Calculated properties

formula  space group  system  theory  remark  result
adsorbate-free CoSi₂(111) cut to expose an intact Si-Co-Si sandwich layer  -  surface Co atom (bonded to 7 Si, and to C of the adsorbate; 1.2 Å below the adsorbate-free surface's top heavy atom) beside intact adsorbed W(CO)6, coverage 0.91 per nm²  PBEsol ΔSCF on r2SCAN+rVV10 geometries  its lab check passed, but had no case like this; partly dissociated, with a bond stretched by over 18%; at best metastable, as a reacted form is lower  Co 2p3/2 CLS relative to the substrate component 0.03 eV
HZO (HfZrO₄)  Pc, No. 7  Hf-site Ge, polar orthorhombic phase, Hf and Zr in alternate (001) planes, charge -1, spin 1/2, about C1 symmetry, nucleus: O with 1 Ge at 1.86 Å, 1 Hf at 2.14 Å and 1 Zr at 2.20 Å, 1.86 Å from the atom with the most spin  DD-PBE0 on HSE06 geometries  this charge is never the stable one  a_iso(¹⁷O) -71.7 MHz; ¹⁷O anisotropic HFCC A_aniso (A∥ = A_iso + 2A_aniso) -16.8 MHz; oxygen-17 quadrupole coupling constant (QCC) -4.38 MHz; Voronoi atomic spin population ρ 0.100 electrons
SiCl₃⁻ + GaCl₂ fragmentation channel of gas-phase Ga(SiCl₃)Cl₂⁻  -  -  ωB97M-V//ωB97X-D3(BJ)  not checked against measurements  dissociation energy at 0 K 1.92 eV
amorphous SiO2 on amorphous InGaZnO4 (model 2)  -  In atom (bonded to 5 O at 2.04 to 2.47 Å and 1 F at 2.19 Å; bonded to the added F; at the interface) at an O vacancy with added 2 F (charge 0; 2.0 Å into the amorphous InGaZnO4 from the interface) in a stack  PBEsol ΔSCF on HSE06 geometries  atoms' shifts narrowly missed their lab check; one small model of the interface  ΔBE (In 3d, same atom, with defect minus without) 0.43 eV; In 3d chemical shift due to initial-state effects, relative to the same atom in the defect-free system 0.38 eV; In 3d ΔBE, final-state part (with defect minus without, same atom) 0.05 eV